| compound | case | functional | remark | result |
|---|---|---|---|---|
| gaseous InMe2(CH2SiMe3) | name: dimethyl(trimethylsilylmethyl)indium | ωB97X-D3(BJ) | - | In-C distance (center to ligand) 2.152 Å; smallest C-In-C angle 118 degrees; largest C-In-C angle 122 degrees |
| clean molybdenum (110) surface | reaction Mo(NMe2)4 → Mo(NMe2)3* + NMe2* (Mo(NMe2)4 = tetrakis(dimethylamido)molybdenum) at a full inhibitor layer of acetic acid (bound by AcOH → C2H3O* + O* + ½ H2; 3.9 per nm²), 1.54 nm² cell, gas at 10 Pa | transition-state theory on rev-vdW-DF2//r2SCAN+rVV10 | not checked against measurements; from a constrained structure, not a true saddle; the adsorbed precursor is ionized, so this holds only at about one per cell; the inhibitors move aside, over an unknown barrier; the top may be a constrained point on the way into the layer; with estimated vibrations | log10 of the rate constant of the reaction from the adsorbed state in s⁻¹ (250 °C) -6.3 |